| Crystal | Symmetry | System | Method | Remark | Result |
|---|---|---|---|---|---|
| triclinic Co$_{7}$Ge$_{8}$WTe$_{8}$ | P1, no. 1 | - | DFT (r2SCAN) | - | bulk modulus 102 GPa |
| orthorhombic strontium cadmium arsenide (Sr$_{2}$CdAs$_{2}$) | Cmc2$_{1}$, no. 36 | - | hybrid DFT (HSE06) | - | computed band gap 1.2 eV |
| monoclinic niobium vanadium oxide (NbV$_{3}$O$_{8}$) | P2/m, no. 10 | - | r²SCAN+U | - | computed least direct gap 0.60 eV |
| rutile tin(IV) oxide | P4$_{2}$/mnm, no. 136 | In substituting for Sn | the study of a defect (r²SCAN, against HSE06's band edges, with one trapped carrier's self-interaction removed) | - | defect's formation energy in mid-gap, under the growth that favours it 1.54 eV |
| orthorhombic intermetallic Sc$_{5}$MnRh$_{6}$ | Immm, no. 71 | - | DFT (r2SCAN) | - | spin polarisation of the current, negative for the minority spin 3 %; lowest plasma frequency of any direction 3.82 eV; highest plasma frequency of any direction 4.05 eV; resistivity times mean free path 21.9 10⁻¹⁶ Ω m²; resistivity times mean free path, along the best axis 21.2 10⁻¹⁶ Ω m²; resistivity times mean free path, along the worst axis 23.4 10⁻¹⁶ Ω m² |
| Co3Pt5 | Cmmm | interstitial Ga | DFT (r2SCAN) | with one Co atom pushed out of its site, with the framework broken | binding energy of one added Ga atom -1.19 eV |
| tetragonal magnesium cadmium zinc selenide (Mg$_{2}$CdZn$_{2}$Se$_{5}$) | I$\bar{4}$m2, no. 119 | - | r²SCAN+rVV10 | - | density 4.56 g/cm³; energy above competing phases 21 meV/atom; cohesive energy 3.22 eV/atom |
| triclinic yttrium bismuth palladium oxide (Y$_{6}$Bi$_{17}$PdO$_{36}$) | P1, no. 1 | - | hybrid DFT (HSE06) | - | computed band gap 1.9 eV |